[DFT (r2SCAN)] V7Ru (space group No. 229): λ at the reflectance dip = 440 nm, reflectance at the local minimum of the reflection spectrum = 54 %
[r²SCAN+U] cobalt metavanadate (space group No. 15): magnitude of the V quadrupole coupling constant = 4.83 MHz, highest NQR transition frequency for V = 1.02 MHz
[DFT (r2SCAN)] Er3GaS6 (space group No. 36): 5d-projected electron count per Er site in the occupied bands = 1.8, 4s-projected electron count per Ga site in the occupied bands = 0.9, barycentre of the filled part of the Ga 4s band referenced to the valence band edge Ev = -7.67 eV, 4p-projected electron count per Ga site in the occupied bands = 1.7, 3p-projected electron count per S site in the occupied bands = 4.7, barycentre of the filled part of the S 3p band referenced to the valence band edge Ev = -2.11 eV
[DFT (r2SCAN)] ScMgRh2 (space group No. 123): DOS(EF) = 0.36 per eV per atom
[DFT (r2SCAN)] YbTi2Al20 (space group No. 227): Yb 5d PDOS at EF (states/eV/Yb atom) = 0.26, Yb 4f PDOS at EF (states/eV/Yb atom) = 0.59, Ti 3d PDOS at EF (states/eV/Ti atom) = 0.57, Al 3p PDOS at EF (states/eV/Al atom) = 0.21
[DFT (r2SCAN)] Ta3Mn4Ga (space group No. 123): 400–700 nm absorption cross section per volume of a sphere in water in the small-particle limit = 9.9 μm²/μm³, 700–1350 nm absorption cross section per volume of a sphere in water in the small-particle limit = 3.5 μm²/μm³
[r²SCAN+rVV10] beta-K2SO4-type dicesium zinc tetrachloride: hole effective mass along b = 0.73 m_e, effective hole mass parallel to a = 10 m_e, hole mass parallel to the c-axis = 10 m_e
[DFT (r2SCAN)] AgCu2TeSe (space group P21/m): formation enthalpy = -0.1 eV/atom
[DFT (r2SCAN)] FrAu (space group Cmcm): interband imaginary permittivity ε″ at 0.5 eV = 2.7, interband imaginary permittivity ε″ at 0.75 eV = 4.2, interband imaginary permittivity ε″ at 1 eV = 5.4, interband imaginary permittivity ε″ at 1.25 eV = 5.1, interband imaginary permittivity ε″ at 1.5 eV = 4.9, interband imaginary permittivity ε″ at 2 eV = 6.8
[hybrid DFT (HSE06)] Ca11Mn2N10 (space group No. 8): calculated VBM–CBM gap = 1.5 eV
[DFT (r2SCAN)] ScNi2IrB (space group No. 123): formation enthalpy = -0.6 eV/atom
[r²SCAN + spin-orbit coupling] C15H18Cl2S2 (space group No. 15): valence-band spin splitting Δv = 0.00 meV, valence-band linear Rashba/Dresselhaus spin-splitting coefficient = 0.00 eV Å, CB spin splitting = 0.00 meV, linear spin-splitting coefficient of the conduction band = 0.00 eV Å
[r²SCAN+U+rVV10] K2MnBr4Cl2 (space group No. 12): formation enthalpy = -1.4 eV/atom
[r²SCAN+rVV10 shifted to the HSE06 gap] C13H18N4S (space group No. 2): refractive index at 589 nm in a direction 36° from the a axis = 1.68, n (λ = 589 nm, E at 26° to c) = 1.76, n(589 nm) at 29° from the b axis = 1.88
[DFT (r2SCAN)] Sr2Zn4Ga3Si (space group No. 115): ρλ product along the least favorable axis = 26.3 ×10⁻¹⁶ Ω m²
[r²SCAN+rVV10] Sr5In4Bi5 (space group No. 104): average Bader charge of Sr = 1.38 e, average Bader charge of In = -0.15 e, average Bader charge of Bi = -1.26 e